When an O atom (bonded to 1 In, 1 Ga and 1 Zn; 2.87 Å from the defect) at interstitial H (charge -1; as a hydroxyl; nearest metals Ga at 2.4 Å, In at 2.7 Å, Ga at 2.7 Å, In at 2.9 Å and Ga at 3.2 Å) in amorphous InGaZnO$_4$ generated with a cooling rate of 3 K/ps is calculated with HSE06 on r²SCAN geometries (remark: such values missed their lab check; a learned potential made the glass; it may ionize in a larger cell; metals trap two of the electrons, and in HSE06 such forms are almost never as stable as charge +1), the quadrupole coupling C_Q of ¹⁷O is 5.43 MHz.
We ran HSE06 on r²SCAN geometries on an O atom (bonded to 3 Ga; 3.35 Å from the defect) at an O vacancy holding two H (charge +2; as one H on metal and a hydroxyl; the missing O was bonded to 4 Ga; nearest metals Ga at 1.8 Å, Ga at 2.1 Å, Ga at 2.2 Å, Ga at 2.4 Å and Ga at 3.3 Å) in a-Ga$_2$O$_3$ (remark: such values missed their lab check; a learned potential made the glass) and found that its quadrupole coupling C_Q of ¹⁷O is 6.59 MHz.
We ran r2SCAN meta-GGA on an O atom (bonded to 2 In and 1 Zn at 1.89 to 2.10 Å) in amorphous In-Ga-Zn-O (In:Ga:Zn = 4:2:3) (defect-free, quenched sample 1) (remark: such values missed their lab check; a learned potential made the glass) and found that its quadrupole coupling C_Q of ¹⁷O is 6.14 MHz and its field-gradient asymmetry η is 0.23.